Calculations on the Σ61 (954)[-111] symmetric tilt grain boundary in bcc Ta with r²SCAN (remark: not checked against measurements; may depend on the cell's size) yield a work of decohesion to relaxed, pristine free surfaces of 4.99 J/m^2.